First-principles data

cubic Mg2IrAl (110) surface (F-43m) by r2SCAN → γ_surf 1.13 J/m²